Within N12, Y8Au4MgInGa2 (P2/m, #10) is found to have an electronic DOS in a window of about ±0.4 eV centered on the Fermi energy of 0.830 states/eV per atom.

An aluminum dopant on an arsenic site (site 1 of 3) in Sr2AuCu3As4 (P-4m2, #115) (1 out of 16) was studied in BEEF-vdW, where its electronic DOS in a window of about ±0.4 eV centered on the Fermi energy equals 0.335 states/eV per atom.

Within GGA-PBEsol, a tin dopant on a gallium site (next to 8 Ga and 4 Hf) in Mg2HfGa5 (C2/m, #12) (1 out of 20) is found to have an electronic DOS in a window of about ±0.4 eV centered on the Fermi energy of 0.389 states/eV per atom.

The neutral tantalum vacancy (site 1 of 2) in ZrTa3C4 (I4/mmm, #139) (40-atom host supercell) was studied in GGA-PBEsol, where its electronic DOS in a window of about ±0.4 eV centered on the Fermi energy equals 0.264 states/eV per atom.

Within r²SCAN+rVV10, Y substituting for Sc (site 1 of 3) in Sc3MnS6 (R3) (1 in 9) is found to have an electronic DOS in a window of about ±0.4 eV centered on the Fermi energy of 0.254 states/eV per atom, a spin polarisation of the electronic states near the Fermi level of 98.53 %, a total spin moment ms of the cell of 12 Bohr magnetons and a maximum local spin moment of 4.046 Bohr magnetons.

Within HSE, a niobium dopant on a zirconium site (14-fold site) in Zr6RuBi2 (P31m, #157) (1 out of 18) is found to have an electronic DOS in a window of about ±0.4 eV centered on the Fermi energy of 0.632 states/eV per atom.

Within r²SCAN+D3(BJ)-ATM, Sc2TaC2 (C2/c) is found to have an electronic DOS in a window of about ±0.4 eV centered on the Fermi energy of 0.373 states/eV per atom.

Neutral interstitial nitrogen in V2Mo7 (P-3m1, #164) (36-atom host supercell) was studied in GGA-PBEsol, where its electronic DOS in a window of about ±0.4 eV centered on the Fermi energy equals 0.602 states/eV per atom.

A nickel dopant on a cobalt site in MnCo2CSn (P4/mmm, #123) (1 out of 12) was studied in r²SCAN, where its electronic DOS in a window of about ±0.4 eV centered on the Fermi energy equals 0.566 states/eV per atom, its spin polarisation of the electronic states near the Fermi level equals -34.38 %, its total spin moment ms of the cell equals 26.72 Bohr magnetons and its maximum local spin moment equals 2.785 Bohr magnetons.

A neutral Rb interstitial in RbO8 (P4/mmm) (36-atom cell) was studied in HSEsol, where its electronic DOS in a window of about ±0.4 eV centered on the Fermi energy equals 0.307 states/eV per atom.

Within optB88-vdW, Ta6MoW4Co (Imm2, #44) is found to have an electronic DOS in a window of about ±0.4 eV centered on the Fermi energy of 0.665 states/eV per atom.

Neutral interstitial hydrogen in Sr4Ag (Pm-3m, #221) (35-atom host supercell) was studied in HSE, where its electronic DOS in a window of about ±0.4 eV centered on the Fermi energy equals 0.830 states/eV per atom.